According to r²SCAN, Al₃V (space group I4/mmm) (D0₂₂, uniaxial tension along [001], other stresses relaxed) (remark: this method missed its lab check; run without spin, though a magnetic state lies lower at the highest stress; in r2SCAN an instability sets in before the peak) has an ideal tensile strength (first peak of the true stress) of 32.9 GPa and a ratio of the ideal strength to the Young's modulus of 0.121.
According to r²SCAN, HfO₂ (space group Pca2₁) (polar orthorhombic, axes b < c < a, uniaxial tension along [100], other stresses relaxed) (remark: this method missed its lab check; the functionals may not fail in the same way) has an ideal tensile strength (first peak of the true stress) of 11.0 GPa and a ratio of the ideal strength to the Young's modulus of 0.032.
According to r²SCAN, Al₂Pt (space group Fm3̄m) (fluorite structure, uniaxial tension along [211], all other stress components relaxed) (remark: this method missed its lab check; in r2SCAN an instability sets in before the peak) has an ideal tensile strength (first peak of the true stress) of 7.94 GPa and a ratio of the ideal strength to the Young's modulus of 0.064.